Computed values

r²SCAN predicts that HfFeIn<sub>5</sub> (P4/mmm) has a states at the Fermi level of 0.41 per eV per atom.

r2SCAN shifted to the HSE06 gap gives K<sub>2</sub>Cd(CO<sub>3</sub>)<sub>2</sub> (R-3m) an onset of direct absorption at 1 per μm of 6.04 eV, a computed onset above band gap of 1.44 eV, an onset of direct absorption at 10 per μm of 6.60 eV, a direct absorption at 589 nm of 0.00 per μm and an efficiency of an ideal solar cell 0.5 μm thick by direct absorption of 0.0 %.

HSE gives Zr<sub>2</sub>CoIrBi<sub>2</sub> (Pm) a computed least direct gap of 1.35 eV, a computed band gap with spin-orbit coupling of 1.04 eV and a computed least direct gap with spin-orbit coupling of 1.20 eV.

r²SCAN gives HfZn4 (Imma) an elastic constant (C44) of 31.1 GPa, an elastic constant (C55) of 67.8 GPa and an elastic constant (C66) of 39.8 GPa.

r2SCAN + spin-orbit coupling predicts that Hf3GeO8 (P-43m) has a valence spin splitting of 1 meV and a conduction spin splitting of 2 meV.

r2SCAN + spin-orbit coupling predicts that Ba<sub>2</sub>As<sub>2</sub>O<sub>5</sub> (P2<sub>1</sub>/c) has a r2SCAN gap with the coupling of 3.38 eV.

r²SCAN predicts that EuCl2F (C2/c) has an energy above hull of 31 meV/atom, a cohesive energy of 4.25 eV/atom and a density of 4.59 g/cm³.

r²SCAN gives Sr2Ag6Al3 (R-3c) a reflectance (450 nm) of 51 %, a reflectance (550 nm) of 64 %, a reflectance (633 nm) of 65 % and a reflectance (650 nm) of 65 %.